Computed values

compound, system, theory, remark, log10(uptake rate on H-terminated Ge / uptake rate on SiO2) at 400 °C, log10(uptake rate on H-terminated Ge / uptake rate on SiO2) at 500 °C, log10(uptake rate on H-terminated Ge / uptake rate on SiO2) at 600 °C
"Ge(100)-(2×1), with one H on each dimer atom versus amorphous SiO2 with 4.1 OH per nm²", "initial uptake of methylsilane with no inhibitor, precursor at 10 Pa", transition-state theory on r²SCAN+rVV10 (no better than guessing on published processes), "this method missed its lab check on sticking probabilities; first steps on ideal surfaces, not a film's selectivity; one patch of a glass that a learned potential made; the slab has a lower form; this approach missed its lab check on selectivity", -3.5, -2.9, -2.4